Relaxed structures from a DFT study of interstitial O near the interface of SiO2 on Si3N4

They can include metastable forms and reference structures, such as a clean host or a free molecule. Learned potentials proposed many of the starting structures, and made any amorphous part.

A periodic cell (H11N81O76Si97), relaxed in r2SCAN:
265
Lattice="11.3 0 0 0 11.3 0 0.0291 0.0511 25.4063" pbc="T T T"
O 6.278 10.14 0.135
Si 6.906 8.645 0.242
N 1.698 6.43 0.29
Si 3.218 9.732 0.284
O 10.583 10.61 0.251
O 9.044 5.957 0.355
Si 9.624 2.242 0.655
O 5.026 5.926 0.796
N 4.191 8.357 0.805
N 1.671 9.263 0.831
O 11.089 2.91 0.88
N 10.786 7.845 0.915
Si 1.172 2.003 1.029
Si 6.146 4.791 1.084
N 3.769 11.14 1.096
N 8.321 3.092 1.31
Si 3.481 3.83 1.31
Si 5.5 10.913 1.284
N 6.269 1.037 1.604
Si 9.967 6.484 1.568
O 2.565 2.534 1.663
N 5.093 3.509 1.718
N 9.256 0.831 1.764
N 6.67 7.969 1.833
Si 10.636 11.118 1.847
Si 1.471 6.097 1.926
Si 7.782 1.579 2.069
N 11.184 5.389 2.07
N 0.687 0.873 2.192
N 2.699 4.957 2.311
N 7.12 5.264 2.445
Si 5.045 8.408 2.362
Si 1.288 9.167 2.535
Si 5.516 2.145 2.72
Si 8.038 3.868 2.83
N 5.21 10.045 2.8
H 10.27 9.072 2.906
N 10.982 9.792 2.852
Si 3.749 10.996 2.884
Si 7.38 6.905 2.99
N 9.127 7.017 3.008
N 1.427 7.509 3.054
N 7.075 2.52 3.417
H 3.633 6.869 3.436
Si 10.987 4.546 3.535
N 2.378 10.139 3.496
N 4.305 1.247 3.627
N 4.417 7.461 3.67
Si 0.717 1.649 3.823
N 0.897 3.375 3.771
N 9.481 3.802 3.787
Si 2.394 4.222 3.83
H 9.738 1.849 4.101
N 10.464 1.23 4.429
Si 9.647 6.641 4.629
N 6.816 7.34 4.615
N 2.424 5.648 4.717
N 11.164 5.942 4.698
Si 1.336 6.89 4.714
N 1.963 1.093 4.898
N 3.44 3.498 4.981
Si 3.521 1.833 5.103
Si 1.886 10.667 5.087
H 7.399 2.39 5.23
N 8.415 5.487 5.204
Si 5.224 7.181 5.167
Si 9.01 3.949 5.498
N 0.32 10.366 5.669
Si 10.274 0.267 5.772
N 9.25 7.72 5.91
N 8.054 2.628 5.984
Si 3.295 4.957 5.958
N 4.852 5.639 6.037
Si 7.76 6.8 5.971
N 1.843 7.668 6.207
N 3.063 10.109 6.237
N 8.91 10.641 6.283
H 10.892 4.878 6.365
H 5.543 10.651 6.41
N 5.048 8.25 6.562
N 4.165 1.506 6.687
N 10.198 4.197 6.657
Si 3.338 8.491 6.801
Si 9.281 9.048 6.924
Si 4.272 11.1 6.967
N 10.735 0.823 7.302
N 2.256 5.132 7.368
N 6.974 6.527 7.443
Si 0.356 10.607 7.373
Si 5.769 5.241 7.456
Si 7.454 2.448 7.575
N 6.054 3.514 7.663
Si 1.807 6.76 7.738
N 7.678 9.135 7.768
Si 7.971 10.867 7.759
N 6.783 0.834 7.931
Si 6.306 8.115 7.874
N 10.754 9.263 7.964
Si 4.665 2.518 8.094
N 1.627 0.172 8.152
N 0.584 3.118 8.307
Si 10.25 3.749 8.265
N 3.146 7.655 8.328
Si 0.522 1.455 8.415
N 8.914 2.682 8.529
Si 1.952 4.034 8.642
N 4.21 10.811 8.698
N 3.262 3.062 8.892
N 4.872 5.51 8.87
N 0.568 6.924 8.948
Si 5.653 0.338 9.248
N 8.867 11.14 9.201
Si 0.234 8.58 9.313
Si 2.591 10.936 9.442
Si 4.274 6.991 9.454
N 5.59 8.126 9.481
Si 9.395 1.435 9.61
N 10.212 4.825 9.599
H 5.243 4.952 9.632
N 5.091 1.829 9.72
N 1.692 9.517 9.883
N 11.078 1.227 9.978
H 9.349 4.83 10.123
N 1.702 4.808 10.174
Si 0.235 5.713 10.213
N 6.458 10.621 10.313
Si 3.565 2.273 10.429
N 2.409 0.968 10.678
Si 8.044 11.15 10.692
N 10.893 8.666 10.902
Si 5.848 9.119 10.86
N 8.427 1.552 11.004
N 3.847 6.48 11.051
H 8.781 7.034 11.061
Si 0.646 0.838 11.381
Si 2.918 5.002 11.364
Si 1.164 9.192 11.48
N 3.676 3.462 11.72
N 11.152 6.229 11.848
Si 9.963 7.524 11.783
N 4.446 9.176 11.924
O 7.02 8.721 11.95
N 8.701 10.726 12.247
Si 3.752 7.631 12.329
N 0.94 10.658 12.291
N 2.022 7.991 12.414
Si 9.082 1.142 12.51
N 10.782 1.581 12.602
O 2.22 5.39 12.793
O 5.622 4.741 12.935
Si 1.139 6.589 12.943
Si 7.422 9.924 13.017
N 6.082 11.062 13.044
Si 4.545 3.536 13.259
N 9.621 8.153 13.34
Si 4.597 10.254 13.324
H 10.184 8.979 13.523
O 3.252 11.144 13.535
O 5.431 2.246 13.605
O 8.059 1.607 13.709
N 4.661 7.053 13.756
Si 1.693 10.742 13.814
Si 6.018 5.964 13.92
O 7.469 6.748 13.904
Si 6.515 1.136 13.976
Si 0.134 1.895 14.128
O 1.251 3.054 14.142
O 0.827 6.856 14.524
Si 8.418 7.941 14.539
O 0.894 0.553 14.641
O 3.628 3.754 14.626
O 1.529 9.411 14.683
N 7.562 9.435 14.666
N 4.834 9.557 14.909
O 10.308 2.27 15.202
Si 4.517 7.925 15.242
O 6.2 5.172 15.337
Si 2.263 3.292 15.402
O 6.383 0.525 15.49
Si 1.534 7.998 15.453
Si 6.278 10.184 15.651
O 3.054 7.606 15.832
O 9.12 7.769 15.984
O 2.428 1.876 16.233
O 5.656 7.437 16.316
O 1.519 4.359 16.429
Si 6.327 6.001 16.717
Si 10.254 2.023 16.792
O 10.487 5.767 16.819
O 0.818 8.217 16.874
O 8.738 1.599 17.077
O 0.074 0.959 17.247
Si 9.306 6.781 17.247
O 6.161 9.96 17.265
Si 1.683 0.898 17.351
Si 0.224 4.671 17.404
O 7.815 6.115 17.359
O 1.977 10.578 17.439
O 10.613 3.36 17.598
O 5.405 5.211 17.744
Si 1.23 9.258 18.062
O 4.632 2.837 18.323
Si 7.938 1.866 18.445
O 7.22 3.315 18.448
Si 5.848 10.806 18.621
O 4.385 0.188 18.74
O 6.838 0.751 18.664
O 2.246 1.567 18.723
Si 5.75 3.957 18.686
O 9.711 7.488 18.667
O 11.098 9.716 18.676
O 0.631 5.153 18.881
Si 3.817 1.667 19.1
O 2.118 8.425 19.159
Si 10.012 8.852 19.513
O 9.023 1.661 19.61
O 8.577 9.548 19.739
O 6.07 9.919 19.965
O 5.741 4.629 20.151
O 3.871 6.601 20.209
Si 0.788 5.022 20.486
Si 2.547 7.525 20.46
O 3.957 2.139 20.638
O 1.89 3.854 20.691
O 1.359 6.493 20.924
Si 7.431 9.875 20.852
O 10.677 8.831 21.015
Si 9.056 1.083 21.112
Si 4.866 5.633 21.073
O 10.427 0.227 21.264
O 10.713 4.592 21.291
O 7.82 0.054 21.447
Si 3.17 3.267 21.487
O 2.937 8.568 21.651
O 9.02 2.452 21.982
O 4.027 4.562 21.966
O 5.837 6.549 21.964
O 7.3 8.748 22.018
Si 10.897 10.151 21.969
Si 10.093 3.586 22.447
O 1.144 10.322 22.404
O 2.689 2.451 22.772
Si 6.843 7.425 22.87
Si 2.264 9.266 22.941
O 11.311 2.679 22.986
O 9.915 9.955 23.249
O 8.129 6.51 23.273
Si 1.444 2.93 23.652
O 9.372 4.351 23.691
O 1.489 4.611 23.685
O 1.492 8.128 23.764
O 3.713 6.534 24.009
O 3.285 9.914 24.041
Si 8.368 5.386 24.433
N 6.152 7.786 24.4
Si 2.543 5.51 24.551
H 9.479 1.841 24.683
O 10.635 8.036 24.785
Si 9.867 9.542 24.789
O 1.55 1.872 24.879
O 6.964 4.777 25.027
Si 4.732 7.164 25.132
O 3.358 4.242 25.17
Si 1.023 7.997 25.332
O 8.462 9.024 25.308

A periodic cell (H11N81O76Si97, charge -1, net moment 1 μB), relaxed in r2SCAN:
265
Lattice="11.3 0 0 0 11.3 0 0.0291 0.0511 25.4063" pbc="T T T"
O 8.484 8.824 0.018
O 10.763 1.893 0.051
N 1.701 6.196 0.14
Si 1.111 7.784 0.054
O 6.347 10.132 0.17
O 10.636 10.557 0.223
Si 9.229 1.852 0.349
Si 6.933 8.619 0.272
Si 3.227 9.688 0.336
O 9.037 5.905 0.397
N 10.771 7.84 0.477
O 0.802 3.735 0.642
Si 1.057 2.106 0.791
O 5.089 5.911 0.774
N 4.223 8.327 0.792
N 1.728 9.144 0.95
Si 6.165 4.756 1.089
N 3.8 11.103 1.09
Si 3.516 3.606 1.263
Si 1.247 5.103 1.33
Si 5.525 10.891 1.301
N 8.395 2.96 1.356
Si 9.996 6.67 1.465
O 2.641 2.294 1.565
N 9.001 0.543 1.652
N 6.236 1.028 1.682
Si 10.579 11.246 1.739
N 5.138 3.489 1.75
N 6.632 7.946 1.847
N 0.525 1.115 2.141
N 11.15 5.595 2.132
Si 7.762 1.508 2.177
N 2.71 4.808 2.208
N 7.169 5.24 2.432
Si 5.024 8.401 2.368
Si 1.218 9.341 2.597
Si 5.533 2.158 2.775
Si 8.097 3.836 2.79
N 5.195 10.034 2.825
N 10.937 9.966 2.801
N 9.128 7.153 2.94
Si 3.772 11.056 2.878
Si 7.383 6.896 2.968
H 10.214 9.292 3.017
H 3.556 6.895 3.434
N 7.105 2.524 3.473
N 1.308 7.903 3.459
N 2.353 10.303 3.494
Si 10.969 4.698 3.581
N 4.323 1.273 3.683
N 4.34 7.489 3.674
Si 0.672 1.774 3.755
N 0.867 3.511 3.771
N 9.489 3.892 3.814
Si 2.394 4.311 3.783
H 9.717 1.992 4.154
N 10.437 1.345 4.441
Si 9.629 6.797 4.573
N 6.765 7.385 4.583
N 2.409 5.736 4.693
N 11.13 6.07 4.737
Si 1.312 6.975 4.843
N 1.915 1.207 4.885
N 3.421 3.577 4.966
Si 3.485 1.912 5.094
Si 1.857 10.784 5.093
H 7.421 2.49 5.226
N 8.422 5.618 5.153
Si 5.18 7.237 5.156
Si 8.992 4.082 5.503
N 0.295 10.461 5.677
Si 10.262 0.374 5.772
Si 3.27 5.02 5.939
Si 7.733 6.898 5.934
N 9.203 7.854 5.865
N 8.048 2.757 6.003
N 4.824 5.707 6.05
N 3.031 10.177 6.244
N 1.846 7.709 6.328
N 8.896 10.744 6.293
H 5.522 10.731 6.402
H 10.762 5.122 6.455
N 5.028 8.316 6.569
N 4.128 1.581 6.693
N 10.118 4.385 6.72
Si 3.325 8.562 6.85
Si 9.259 9.145 6.914
Si 4.247 11.174 6.956
N 10.71 0.901 7.324
N 2.266 5.187 7.385
N 6.968 6.601 7.421
Si 0.33 10.684 7.379
Si 5.758 5.312 7.451
Si 7.441 2.535 7.58
N 6.03 3.581 7.667
Si 1.848 6.806 7.817
N 7.661 9.222 7.768
Si 7.958 10.953 7.761
N 6.77 0.914 7.934
Si 6.299 8.184 7.866
N 10.735 9.331 7.97
Si 4.642 2.582 8.091
N 1.605 0.246 8.164
N 0.554 3.198 8.307
Si 10.222 3.842 8.292
Si 0.504 1.532 8.424
N 3.177 7.717 8.399
N 8.898 2.761 8.55
Si 1.938 4.09 8.647
N 4.198 10.875 8.694
N 3.239 3.11 8.907
N 4.897 5.566 8.893
N 0.574 6.98 8.987
Si 5.64 0.405 9.244
N 8.852 11.219 9.211
Si 0.222 8.642 9.312
Si 2.58 11.001 9.44
Si 4.31 7.041 9.489
N 5.619 8.182 9.496
Si 9.388 1.509 9.622
H 5.279 4.994 9.637
N 5.08 1.892 9.723
N 10.208 4.887 9.652
N 1.681 9.583 9.883
N 11.073 1.302 9.998
N 1.706 4.865 10.189
H 9.361 4.87 10.201
Si 0.24 5.771 10.244
N 6.444 10.697 10.326
Si 3.556 2.325 10.437
N 2.405 1.018 10.694
Si 8.031 11.227 10.7
N 10.894 8.722 10.909
Si 5.859 9.181 10.865
N 8.425 1.625 11.024
N 3.872 6.521 11.079
H 8.791 7.08 11.077
Si 0.647 0.889 11.392
Si 2.926 5.052 11.377
Si 1.169 9.242 11.481
N 3.675 3.507 11.733
Si 9.974 7.579 11.791
N 11.161 6.285 11.879
O 7.037 8.781 11.949
N 4.462 9.218 11.943
N 8.703 10.788 12.247
Si 3.764 7.677 12.345
N 0.948 10.702 12.304
N 2.032 8.043 12.422
Si 9.084 1.198 12.522
N 10.784 1.624 12.625
O 2.226 5.441 12.808
O 5.631 4.783 12.924
Si 1.151 6.644 12.965
Si 7.438 9.976 13.02
N 6.091 11.105 13.066
Si 4.554 3.579 13.262
N 9.637 8.215 13.341
Si 4.612 10.287 13.348
H 10.192 9.046 13.521
O 5.441 2.291 13.618
O 3.262 11.169 13.562
O 8.065 1.654 13.729
N 4.676 7.091 13.77
Si 1.7 10.771 13.829
Si 6.037 6.006 13.908
O 7.486 6.8 13.892
Si 6.522 1.179 13.997
Si 0.134 1.917 14.154
O 1.253 3.074 14.167
O 0.851 6.904 14.55
Si 8.44 7.987 14.536
O 3.636 3.792 14.629
O 0.893 0.573 14.659
O 1.541 9.446 14.711
N 7.589 9.481 14.666
N 4.863 9.584 14.931
O 10.31 2.269 15.24
O 6.241 5.194 15.308
Si 4.544 7.95 15.264
Si 2.285 3.301 15.413
O 6.399 0.562 15.51
Si 1.555 8.039 15.491
Si 6.313 10.217 15.657
O 3.079 7.644 15.855
O 9.153 7.803 15.971
O 2.479 1.87 16.212
O 5.675 7.431 16.332
O 1.541 4.35 16.455
Si 6.378 5.999 16.701
Si 10.292 2.027 16.834
O 10.532 5.797 16.803
O 0.854 8.244 16.921
O 8.81 1.539 17.173
Si 9.348 6.809 17.231
O 0.146 1.001 17.281
O 7.87 6.12 17.322
O 6.246 9.953 17.262
Si 1.752 0.908 17.361
Si 0.24 4.688 17.418
O 2.01 10.583 17.482
O 10.608 3.39 17.612
O 5.518 5.155 17.727
Si 1.268 9.268 18.131
O 4.789 2.788 18.212
Si 8.039 1.789 18.566
O 7.353 3.261 18.578
O 9.716 7.523 18.648
Si 5.906 10.767 18.632
O 4.446 0.157 18.691
O 6.891 0.712 18.731
O 2.358 1.596 18.698
Si 5.867 3.914 18.689
O 11.139 9.726 18.75
O 0.629 5.177 18.89
Si 3.943 1.666 19.027
O 2.158 8.429 19.222
Si 10.024 8.853 19.549
O 9.117 1.483 19.72
O 8.604 9.586 19.77
O 6.083 9.845 19.957
O 5.792 4.626 20.129
O 3.913 6.591 20.226
O 4.135 2.197 20.529
Si 0.83 4.983 20.491
Si 2.575 7.49 20.511
O 1.984 3.848 20.582
O 1.391 6.45 20.942
Si 7.428 9.841 20.878
O 10.647 8.712 21.044
Si 4.92 5.614 21.073
Si 9.031 0.985 21.265
O 10.757 4.541 21.286
Si 3.248 3.238 21.397
O 7.712 11.331 21.506
O 10.271 11.318 21.627
O 2.928 8.459 21.765
O 4.093 4.52 21.944
O 9.043 2.414 22.029
O 5.894 6.516 21.967
O 7.355 8.69 22.015
Si 10.862 9.907 22.16
O 1.133 10.218 22.395
Si 10.161 3.528 22.466
O 2.747 2.279 22.556
O 0.115 2.624 22.879
Si 6.901 7.378 22.893
Si 2.211 9.185 23.021
O 8.163 6.433 23.292
Si 1.576 2.797 23.527
O 1.743 4.481 23.455
O 10.126 9.35 23.479
O 9.45 4.298 23.719
O 1.329 8.131 23.871
O 3.784 6.524 23.975
O 3.245 9.828 24.093
Si 2.697 5.374 24.422
N 6.197 7.78 24.399
Si 8.416 5.316 24.464
H 8.459 1.591 24.565
O 1.789 1.796 24.753
O 7.015 4.68 25.044
O 3.527 4.164 25.13
Si 4.783 7.143 25.127
Si 10.037 9.228 25.093

A periodic cell (H11N81O76Si97), relaxed in r2SCAN:
265
Lattice="11.3 0 0 0 11.3 0 0.0291 0.0511 25.4063" pbc="T T T"
O 6.344 10.132 0.137
Si 6.834 8.581 0.216
O 8.999 5.934 0.328
Si 3.213 9.851 0.338
O 10.394 10.544 0.306
Si 1.116 8.084 0.461
Si 9.654 2.31 0.627
N 10.737 7.882 0.552
O 11.187 2.874 0.745
O 4.936 5.908 0.81
N 4.123 8.398 0.774
Si 1.188 1.852 0.93
N 1.646 9.627 1
Si 6.102 4.813 1.091
N 3.879 11.209 1.113
Si 3.55 3.576 1.169
N 8.37 3.184 1.297
Si 5.586 10.913 1.301
Si 9.978 6.608 1.431
O 2.64 2.28 1.48
Si 1.419 5.614 1.517
N 6.342 1.034 1.664
N 5.138 3.465 1.703
N 9.28 0.951 1.766
N 6.571 7.947 1.802
Si 10.553 11.162 1.837
N 1.756 7.213 1.856
N 11.09 5.375 1.964
Si 7.823 1.674 2.065
N 2.676 4.666 2.116
N 0.644 0.876 2.199
Si 4.982 8.429 2.344
N 7.084 5.306 2.438
Si 1.266 9.553 2.688
Si 5.58 2.165 2.755
Si 8.06 3.952 2.813
N 5.237 10.052 2.812
Si 7.361 6.95 2.945
N 9.12 7.11 2.904
N 10.892 9.938 2.938
Si 3.836 11.085 2.913
H 10.289 9.129 3.025
N 1.361 7.887 3.12
N 7.125 2.594 3.416
H 3.599 6.892 3.436
Si 10.969 4.627 3.492
N 2.444 10.37 3.598
N 4.363 1.311 3.67
N 0.876 3.443 3.714
Si 2.398 4.238 3.73
N 4.355 7.523 3.663
Si 0.695 1.725 3.808
N 9.483 3.876 3.788
H 9.728 1.955 4.123
N 10.456 1.34 4.454
N 2.428 5.727 4.523
Si 9.646 6.747 4.538
N 11.164 6.036 4.608
Si 1.34 6.989 4.619
N 6.8 7.42 4.565
N 1.948 1.252 4.939
N 3.444 3.589 4.923
Si 3.531 1.934 5.108
N 8.419 5.592 5.129
Si 5.212 7.266 5.13
H 7.424 2.479 5.223
Si 1.913 10.837 5.173
Si 9.009 4.062 5.487
N 0.337 10.482 5.684
Si 10.273 0.366 5.783
Si 3.264 5.063 5.846
N 9.247 7.821 5.839
Si 7.758 6.892 5.912
N 8.062 2.737 5.986
N 4.823 5.729 5.987
N 1.866 7.713 6.144
N 3.062 10.201 6.288
N 8.912 10.727 6.274
H 10.84 5.05 6.395
H 5.55 10.728 6.413
N 5.046 8.332 6.53
N 4.173 1.59 6.686
N 10.154 4.359 6.678
Si 3.337 8.563 6.774
Si 9.276 9.124 6.889
Si 4.288 11.185 6.984
N 10.713 0.901 7.329
N 2.235 5.194 7.275
Si 5.748 5.321 7.403
N 6.965 6.6 7.383
Si 0.336 10.69 7.393
Si 7.453 2.535 7.571
N 6.046 3.597 7.64
Si 1.802 6.821 7.681
N 7.676 9.205 7.741
Si 6.301 8.185 7.838
Si 7.972 10.941 7.752
N 6.788 0.915 7.932
N 10.747 9.325 7.945
Si 4.664 2.602 8.087
N 1.613 0.253 8.163
N 0.57 3.202 8.278
Si 10.235 3.839 8.264
N 3.135 7.714 8.291
Si 0.516 1.541 8.425
N 8.909 2.761 8.533
Si 1.952 4.111 8.584
N 4.213 10.897 8.709
N 4.856 5.583 8.823
N 3.247 3.126 8.871
N 0.563 6.979 8.9
N 8.87 11.204 9.195
Si 5.657 0.423 9.254
Si 0.234 8.632 9.285
Si 4.263 7.057 9.424
N 5.583 8.192 9.448
Si 2.588 11.002 9.44
Si 9.392 1.504 9.607
N 10.209 4.9 9.607
H 5.246 5.029 9.578
N 5.089 1.916 9.713
N 1.694 9.571 9.865
N 11.077 1.314 9.991
N 1.72 4.89 10.123
H 9.384 4.843 10.186
Si 0.247 5.78 10.187
N 6.455 10.685 10.307
Si 3.547 2.334 10.412
N 2.406 1.021 10.682
Si 8.044 11.206 10.684
Si 5.847 9.171 10.837
N 10.898 8.707 10.877
N 8.422 1.606 11.003
N 3.852 6.532 11.025
H 8.79 7.067 11.032
Si 2.919 5.056 11.336
Si 0.64 0.888 11.39
Si 1.167 9.234 11.462
N 3.65 3.507 11.708
N 11.169 6.279 11.83
Si 9.969 7.561 11.755
O 7.028 8.758 11.915
N 4.453 9.206 11.915
N 8.697 10.771 12.236
Si 3.756 7.666 12.317
N 0.938 10.692 12.285
N 2.026 8.041 12.412
Si 9.068 1.186 12.509
N 10.768 1.611 12.618
O 2.222 5.434 12.77
O 5.596 4.752 12.918
Si 1.144 6.635 12.941
Si 7.429 9.947 12.997
N 6.08 11.076 13.046
Si 4.516 3.551 13.251
N 9.617 8.177 13.312
Si 4.598 10.262 13.329
H 10.178 9.001 13.51
O 5.401 2.255 13.587
O 3.24 11.129 13.557
O 8.035 1.647 13.7
N 4.657 7.07 13.746
Si 1.676 10.74 13.822
Si 6.005 5.972 13.902
O 7.46 6.754 13.892
Si 6.498 1.158 13.971
Si 0.098 1.887 14.159
O 1.198 3.062 14.202
O 0.836 6.88 14.528
Si 8.424 7.945 14.514
O 0.874 0.548 14.647
O 3.597 3.737 14.623
N 7.578 9.445 14.642
O 1.488 9.424 14.719
N 4.852 9.555 14.909
O 10.254 2.196 15.238
Si 4.524 7.924 15.246
O 6.176 5.156 15.307
Si 2.255 3.255 15.432
O 6.387 0.537 15.484
Si 1.529 8.01 15.488
Si 6.303 10.191 15.626
O 3.058 7.626 15.835
O 9.146 7.754 15.948
O 2.431 1.817 16.231
O 5.642 7.394 16.327
O 1.538 4.311 16.489
Si 6.34 5.959 16.698
Si 10.245 1.97 16.834
O 10.517 5.746 16.803
O 0.848 8.178 16.939
O 8.755 1.522 17.199
Si 9.322 6.755 17.207
O 6.23 9.928 17.232
O 0.087 0.926 17.276
O 7.846 6.067 17.287
Si 1.694 0.844 17.37
Si 0.216 4.633 17.423
O 1.957 10.518 17.532
O 10.591 3.33 17.603
O 5.51 5.129 17.767
O 4.717 2.755 18.237
Si 1.21 9.199 18.166
O 4.393 0.118 18.643
Si 7.986 1.749 18.593
O 7.291 3.218 18.649
O 9.671 7.453 18.641
Si 5.854 10.729 18.593
O 6.838 0.669 18.749
O 2.289 1.542 18.711
Si 5.801 3.869 18.719
O 11.067 9.662 18.755
O 0.571 5.103 18.917
Si 3.876 1.61 19.023
O 2.036 8.356 19.325
Si 9.956 8.781 19.544
O 9.065 1.41 19.745
O 8.529 9.495 19.775
O 5.998 9.787 19.91
O 5.637 4.525 20.18
O 3.749 6.471 20.313
Si 0.727 4.868 20.51
O 4.046 2.092 20.553
O 1.867 3.718 20.623
Si 2.427 7.392 20.605
Si 7.326 9.757 20.847
O 1.251 6.33 21.027
O 10.58 8.648 21.05
Si 4.763 5.487 21.134
Si 8.939 0.89 21.277
O 10.655 4.388 21.293
Si 3.117 3.077 21.431
O 7.631 11.228 21.506
O 10.202 11.249 21.669
O 2.781 8.301 21.912
O 3.944 4.372 22.025
O 5.731 6.394 22.03
O 7.19 8.607 21.977
O 8.876 2.316 22.061
Si 10.787 9.824 22.176
O 2.568 2.042 22.536
Si 9.998 3.431 22.47
O 1.044 10.076 22.525
Si 6.748 7.316 22.877
O 11.189 2.461 22.972
Si 2.167 9.109 23.175
O 8.054 6.428 23.259
O 1.636 4.213 23.418
Si 1.393 2.563 23.493
O 10.078 9.27 23.507
O 9.327 4.274 23.695
O 3.629 6.406 24.037
O 3.226 9.941 24.092
Si 2.652 5.118 24.303
O 1.498 8.094 24.267
Si 8.323 5.33 24.433
N 6.04 7.746 24.379
H 9.432 1.861 24.688
O 1.511 1.582 24.779
O 3.549 3.965 25.004
O 6.9 4.767 25.03
Si 4.628 7.136 25.14
Si 9.933 9.172 25.106
O 1.542 5.722 25.325
O 8.417 8.746 25.342
